According to r2SCAN on r2SCAN+rVV10 geometries, the adsorbed product of the step O-SiH2(NEt2)* → O-SiH2(NHEt)* + CH2=CH2 (earlier: SiH2(NEt2)2 binds at O-H and loses NEt2 as HNEt2) on non-crystalline SiO2 carrying 4.1 OH per nm² of surface (adsorbate coverage of 0.69 per nm²) (remark: one small patch, and a learned potential made the glass; the surface is metastable, as it has a lower form; the product may have lower forms) has a ΔVL on adsorption with respect to the adsorbate-free substrate of 0.17 eV.
At the rev-vdW-DF2 level, the band of the O-H stretch of weakly hydrogen-bonded OH bonded to two Al (the higher in wavenumber of 2 such; one mode per cell) at the reacting site before the step O-SiMe3* + AlMe3 → O-AlMe2* + SiMe4 (earlier: SiMe3(NMe2) binds at O-H and loses NMe2 as HNMe2) on hydroxylated (0001) surface of α-Al2O3 at a bridging OH coverage of 15.3 nm⁻² (1.4 nm² surface cell) (remark: such values missed their lab check in r2SCAN+rVV10) shows a harmonic frequency of 3753 1/cm.
According to HISS + transition-state theory with a kT/h prefactor, a host nitrogen atom close to the Si4O5N2/Si(001) interface (0.6 Å into the Si from interface 1, total charge +1, reaction: H in a bond of the channel → H on the interface's N) (remark: one path at one site in one model; the products have a lower arrangement; not checked against measurements) has a log10(k_rev/s⁻¹) with zero-point energy correction at 125 °C of -1.9 and a log10(k_rev/s⁻¹) with zero-point energy correction at 400 °C of 4.4.
According to optB86b-vdW, a 6-layer stack of WSe2 in AbA BcB AbA CaC BcB CaC stacking (sites lettered from the bottom, anions in capitals) (remark: not checked against measurements) has a calculated band gap Eg of 1.0 eV.
At the DFT-HSE06 level, the H_i-Y_Zr associate in ZrSiO4 (zirconium(IV) silicate) (space group I41/amd) (charge -1, spin 1/2, about C1 symmetry, nucleus: Y with 8 O at 2.22 to 2.50 Å, part of the defect, 3.74 Å from the atom with the most spin) (remark: hardly checked against measurements for such a metal; this charge is never the stable one; the isotropic part lacks core polarization) shows an yttrium-89 principal hyperfine coupling closest to zero of -0.03 MHz, a ⁸⁹Y hyperfine A-tensor eigenvalue of second-largest magnitude of 0.18 MHz and a ⁸⁹Y HFC principal value (largest in magnitude) of 0.19 MHz.
According to HSE06-D3(BJ)//r2SCAN+rVV10, the etch step COF2(g) → COF (on 1 Ge) + F (on 1 Ge) (COF2 breaking its C-F bond) on p(2×2) buckled-dimer reconstruction of clean Ge(100) (cell area 1.28 nm²) (remark: its k-points omit Γ, so the gap may be too wide; the saddle covers only a later part of the step) has a calculated thin-slab energy gap at the reaction saddle point, taking surface states into account of 1.01 eV.
According to one-shot HSE06 on r2SCAN+rVV10 orbitals and geometries, a free-standing (011) slab of nonpolar orthorhombic (Pbcn) ZrO2 with 12 cation layers (Miller indices referred to a 5.0 × 5.6 × 5.2 Å cell, clean surface) (remark: this method missed its lab check; the Pbcn crystal isn't quite a minimum; it may have no barrier to the lower form; only metastable; the k-mesh can miss a band edge) has an ionization energy from the bulk VBM averaged over both surfaces of 7.64 eV.
At the DFT-r2SCAN level, (10-10) cleavage through a layer of substitutional Pd on Ta sites in TaN (tantalum(III) nitride) (space group P-6m2) (WC-type, Pd at 2.95 atoms/nm² (1 per 4 primitive cells of the plane), neutral cell, cleavage between planes 1.70 Å apart, N outermost on one fracture face and Ta on the other) (remark: r2SCAN probably overstates the clean faces' magnetism) shows a traction at a rigid opening displacement of 0.25 Å of 34.8 GPa, a traction at a rigid opening displacement of 0.45 Å of 42.6 GPa, a traction at a rigid opening displacement of 0.5 Å of 42.9 GPa, a traction at a rigid opening displacement of 0.65 Å of 41.1 GPa, a traction at a rigid opening displacement of 0.9 Å of 33.3 GPa and a traction at a rigid opening displacement of 1.4 Å of 10.2 GPa.
According to DD-r2SCAN, the Si_Hf-C_O associate in monoclinic hafnium(IV) oxide (3-fold Hf-coordinated O site, mean distance 2.08 Å, total magnetic moment 1 μB for q = +3 and 0 μB for q = +2) (remark: it has rearranged away from the named sites; the host also self-traps holes; such values missed their lab check) has an Eem^vert (h⁺ capture, initial q = +2) of 1.65 eV and a vertical photoionization energy for hole emission from charge state +3 of 4.62 eV.
According to DFT-r2SCAN, an O_i center in Nb4N3 (space group I4/mmm) (most stable site, O replaces N and kicks it off its lattice site, O bonded to 6 Nb, displaced N off-lattice) (remark: rough, from a coarse k-mesh) has a relaxation volume of 4.0 Å3.
According to DFT-HSE06, an Al atom (bonded to 4 O at 1.80 to 1.98 Å and 1 Al at 2.71 Å; 1.5 Å from the defect's centre; 1.5 Å into the amorphous Al2O3 from the interface at the C face (000-1) of 4H-SiC) at an O vacancy (charge 0; 2.1 Å into the amorphous Al2O3 from the interface at the C face (000-1) of 4H-SiC) in a stack of Al2O3-covered 4H-SiC(0001) (remark: one small model of the interface) has a q_Al (IAO, ground state) of 0.81 e.
At the r2SCAN+rVV10 level, C(100)-(2×1):H diamond, one H per dimer atom, loaded with 4.0 adsorbed HF per nm² (1.01 nm² supercell) (remark: a rebuilt layer, which a real surface needn't reach) shows a mean Bader charge of added H bonded to 1 C of 0.01 e and a mean bonded H-C interatomic distance, added H attached to 1 C of 1.073 angstrom.
According to r2SCAN+rVV10, a shorted capacitor of wurtzite Al0.67Sc0.33N (0001) on Pt(111) and under Hf-ended HfN(111) (8 cation planes thick, ordered alloy with zigzag chains of the rarer cation, fcc Pt and rock-salt HfN strained to fit the film, abrupt single-domain model, polarized toward the top interface, planes counted from the interface that the polarization points away from) (remark: not checked against measurements) has a local density of states at the Fermi energy in cation plane 7 of 0.0018 per eV per cation and a local density of states at the Fermi energy in cation plane 8 of 0.0071 per eV per cation.
At the PBEsol ΔSCF on r2SCAN+rVV10 geometries level, a C atom (in C3H9Si; bonded to 3 H and Si) of the adsorbed product of the step SiMe3(NMe2) → SiMe3* + NMe2* on pristine ruthenium (0001) substrate (adsorbate coverage of 0.99 per nm²) (remark: not checked against measurements; the product may have lower forms) shows a core-level C 1s binding-energy shift (relative to C bonded to 3 H and Si in gaseous SiMe3(NMe2), after adding the adsorbate-free surface's work function) of -0.85 eV.
According to DFT-HSE06, C on O's site in cubic SrTiO3 (space group Pm-3m) (with the pure elements as reservoirs) (remark: an unsure finite-size correction; not checked against measurements) has a midgap formation energy of 1.66 eV, an energetically most favorable charge state, Fermi level halfway between VBM and CBM of 6 e and an E_f(q = +6, EF = E_VBM) of -8.34 eV.
At the rev-vdW-DF2 level, an ordered monolayer of the phosphonic acid C4H11O3P (R-PO(OH)2 → RPO3H* + ½ H2, R = butyl) on pristine (0001) facet of Re (molecules packed at 4.36 per nm², 2 to a cell) shows a number of gauche defects in the tails of 0 per cell, an average number of bonds between adsorbate and surface, Nb of 3 per molecule and a mean O_ads–Re_surf bond length of 2.28 angstrom.
According to RPBE ΔSCF on r2SCAN+rVV10 geometries, a C atom (in C5H13O2Si; bonded to 3 H and O; one of 2 alike) of reacted Si(nPr)(OMe)3 (split into C5H13O2Si (on W) and CH3O (on W)) on pristine tungsten (110) substrate (adsorbate coverage of 0.67 per nm²) (remark: its lab check passed, but had no case like this; other products may be lower) has a C 1s core-level binding energy relative to EF (calibrated against one experimental peak) of 286.31 eV.
At the HSE06 on r2SCAN geometries level, Si3N4 (trisilicon tetranitride) (space group P31c) (α-Si3N4-type structure, pulled along [0001], all other stress components zero) (remark: on a coarse k-mesh that may miss the band edges) shows an Eg at the highest stress reached with r2SCAN of 3.21 eV.
According to binary-encounter-Bethe (BEB) theory on G0W0 levels//ωB97X-D3(BJ), gaseous Cr(OH)2 (name: dihydroxochromium) (remark: not checked against measurements) has a maximum total electron-impact ionization cross section of 8.42 Å² and an electron energy at the ionization cross section maximum of 93 eV.
At the DFT-r2SCAN level, a single interstitial Mo atom in a-Hf2Si2O5N2 (charge +2 e, most stable site in each amorphous cell, cell-averaged) (remark: this method missed its lab check; a learned potential made the glass) shows a minimum interatomic distance to Mo of 2.10 angstrom.
According to r2SCAN on HSE06 geometries, the V_Ga-Sn_Ga associate in cubic gallium monoarsenide (charge 0, spin 1, about Cs symmetry, nucleus: As with 3 Ga at 2.44 to 2.46 Å, with the most spin) (remark: probably depends on the cell's size) has a Voronoi atomic spin population ρ of 0.345 electrons.
At the DFT-PBEsol level, a lone Pt adatom on 1.5% biaxially compressed Cu(100) (remark: the same calculation in r2SCAN+rVV10 missed its lab check on metal adatoms) shows an energy change on adsorbing an isolated atom on the surface (negative if bound) of -5.560 eV.
According to transition-state theory with Eckart tunneling on ωB97M-V//ωB97X-D3(BJ), the gas-phase CpH elimination InCp + CH3CH2OH → In(CH3CH2O) + HCp (remark: this method missed its lab check on rates) has a log10 of the per-collision reaction probability at 100 °C in the high-pressure limit of -13.5, a log10 of the per-collision reaction probability at 200 °C in the high-pressure limit of -11.7, a log10 of the per-collision reaction probability at 300 °C in the high-pressure limit of -10.5 and a log10 of the per-collision reaction probability at 400 °C in the high-pressure limit of -9.6.
According to PBEsol (partly with r2SCAN force constants) + T-matrix and Boltzmann transport, interstitial Pt in 3C-SiC (space group F-43m) (charge +2, no free-carrier scattering) (remark: the same calculation in r2SCAN missed its lab check on dopants that give free carriers; the defect's scattering is probably a little low; may not be converged in the phonon mesh; from a small supercell, whose images affect the defect strongly) has a critical defect concentration for a 10% drop in κL at 300 K of 1.5e+18 per cm³ and a critical defect concentration for a 50% drop in κL at 300 K of 2.3e+19 per cm³.
At the ωB97M-V/SMD//B3LYP-D4 with no outer waters level, aqueous [Ce(HPO4)(H2PO4)(H2O)4] (distorted pentagonal bipyramidal, doublet, ligand bound by 3 phosphoryl O, protonated at phosphoryl O ×3; ligand, in any protonation state: phosphate) shows a HOMO energy of -8.870 eV, a LUMO energy level (E_LUMO, potentially a diffuse state) of 0.354 eV, a solvation free energy (continuum model) of -520.2 kJ mol⁻¹ and a dipole moment of 39.32 D.
At the DFT-r2SCAN level, BAs (boron monoarsenide) (space group F-43m) (under hydrostatic tension) shows an E_strain at 12% mean linear strain of 541.4 meV atom⁻¹, an E_strain at 14% mean linear strain of 695.0 meV atom⁻¹, an E_strain at 16% mean linear strain of 856.5 meV atom⁻¹, an E_strain at 18% mean linear strain of 1023.1 meV atom⁻¹ and an E_strain at 20% mean linear strain of 1192.8 meV atom⁻¹.
According to r2SCAN+rVV10, the band of the symmetric N-C stretch of CH3 bonded to N (one mode per cell) at the reacting site after the step SiMe3(NMe2) → SiMe3* + NMe2* on pristine Mo(110) slab (1.1 nm² surface cell) (remark: the product may have lower forms) has an average length of the bonds undergoing the stretching vibration of 1.468 angstrom and an interatomic force constant along the bond axis, from the Cartesian Hessian of 17.7 eV/Å².
According to RPBE//rev-vdW-DF2, Si2H6 adsorbed on Ni/Si-terminated NiSi(111) precovered with 1.9 dmap per nm² (1.54 nm² cell, dmap: 1-dimethylamino-2-propoxide) (remark: the same calculation in rev-vdW-DF2 missed its lab check on clean surfaces; an adsorbed state may be short-lived; the layer has a lower arrangement that the search missed) has an adsorption energy E_ads (negative = bound) of 0.47 eV.
According to BEEF-vdW on rescaled rev-vdW-DF2 geometries, outward diffusion of S at the stepped Rh(211) surface (1.4 S atoms/nm², from its most stable site 2.15 to 4.3 Å deep to that up to 2.15 Å deep) (remark: not checked against measurements; metastable, as a structure with a displaced host atom lies lower; the saddle leads to a state with a displaced host atom; not the effective barrier, as the route passes a lower minimum that would trap the atom) has an energy of the saddle point relative to the starting site, without zero-point energy of 0.36 eV.
According to r2SCAN+rVV10//rev-vdW-DF2, the reaction Al(CH2CHCH2)* → Al* + CH2CHCH2* on Al-terminated NiAl(100) (remark: this method puts whole depositions too far uphill) has a ΔE of reaction with adsorbates at infinite separation of -0.84 eV.
At the r2SCAN ΔSCF on r2SCAN+rVV10 geometries level, an O atom (in CO; bonded to C) of reacted Mo(CO)6 (split into C5MoO5 (on Pd) and CO (on Pd)) on bare Pd(111) (coverage 0.95 per nm²) (remark: its lab check passed, but had no case like this; other products may be lower) shows an O 1s core-level binding energy relative to EF (calibrated against one experimental peak) of 530.75 eV.
At the r2SCAN ΔSCF on HSE06 geometries level, an O atom (bonded to 2 Al at 1.82 to 1.84 Å and 1 Ga at 1.91 Å; 3.7 Å from the defect's centre; 0.9 Å into the amorphous Al2O3 from the interface at the Ga face (0001) of Al0.25Ga0.75N) at interstitial H (charge +1; 0.7 Å into the amorphous Al2O3 from the interface at the Ga face (0001) of Al0.25Ga0.75N) in a stack of Al2O3/Al0.25Ga0.75N(0001) (remark: atoms' shifts narrowly missed their lab check; one small model of the interface; the glass has partly ordered; a bond of the stack has broken) shows an O 1s core-level shift (CLS) referenced to the same atom in the defect-free cell of 0.31 eV.